Compound, System, Method, Remark, Result
amorphous Ti0.8Lu0.2O1.9 on GaN, -, r²SCAN with hybrid band edges, a learned potential made the glass; this method failed a lab check: barrier for electrons, conduction-band offset ΔEc (insulator relative to the semiconductor) 0.69 eV
PdSb on 4H-SiC(0001), -, r²SCAN with HSE06 band edges, this method failed its lab check, n-type SBH 1.45 eV; p-type SBH 1.68 eV
monoclinic ZrSe3(001) with a D88 Ti5Si3(10-11) overlayer, -, r²SCAN+rVV10 with HSE06 band edges, this method failed a lab check: a barrier's change between two metals on one substrate, n-type SBH -0.02 eV; p-type SBH 0.97 eV
"interface between WSi2 and Si(001), with O segregation", -, r²SCAN with HSE06 band edges, this method failed its lab check, n-type SBH 0.63 eV; p-type SBH 0.49 eV
4H-SiC/amorphous Ta0.8Sc0.2O1.97N0.22 interface, -, r²SCAN with hybrid band edges, a learned potential made the glass; this method failed a lab check: barrier for electrons, conduction-band offset ΔEc (insulator relative to the semiconductor) 0.155 eV
Pt(001) on a baddeleyite-type ZrO2(−111) substrate, -, r²SCAN+rVV10 with HSE06 band edges, -, n-type SBH 2.29 eV
cubic CeO2(111) with a hexagonal NiSb(0001) overlayer, -, r²SCAN+rVV10 with HSE06 band edges, this method failed a lab check: a barrier's change between two metals on one substrate, n-type SBH 0.71 eV; p-type SBH 2.76 eV
"interface between HfSi2 and Si(001), with Mo segregation", -, r²SCAN with HSE06 band edges, this method failed its lab check, n-type SBH 0.31 eV; p-type SBH 0.80 eV
Co(0001) on a BaWO4(001) substrate, -, r²SCAN+rVV10 with HSE06 band edges, -, n-type SBH 2.01 eV
interface between PtAl2 and AlAs(001), -, r²SCAN with HSE06 band edges, this method failed its lab check, n-type SBH 0.72 eV; p-type SBH 1.28 eV
P63/mmc AuSn(10-11) on Fm-3m MnO(100), -, r²SCAN+rVV10 with HSE06 band edges, this method failed a lab check: a barrier's change between two metals on one substrate, n-type SBH 1.56 eV; p-type SBH 1.45 eV
GaN/amorphous La0.9Ti0.1O1.55 interface, -, r²SCAN with hybrid band edges, a learned potential made the glass; this method failed a lab check: barrier for electrons, conduction-band offset ΔEc (insulator relative to the semiconductor) 1.851 eV
interfacial La_Ni in NiSi(101)/Si(111), incorporated dose: 1.95x10^14 at/cm2, r2SCAN meta-GGA, another sort of site lies lower; a lone dopant may differ; an idealized interface; this method failed its lab check, Schottky barrier height for electrons 0.07 eV; p-type SBH 0.71 eV
interface between ScSi and β-Ga2O3(001), -, r²SCAN with HSE06 band edges, this method failed its lab check, n-type SBH -0.10 eV; p-type SBH 4.28 eV
As in place of Si at the interface of Ag(111) on Si(111), 1.95×10¹⁴ per cm², HSE06 hybrid DFT, an idealized interface; the same calculation in r2SCAN failed its lab check, Schottky barrier height for electrons 0.72 eV; p-type SBH 0.43 eV
interface between Ni3Si and CdTe(001), -, r²SCAN with HSE06 band edges, this method failed its lab check, n-type SBH 0.20 eV; p-type SBH 1.05 eV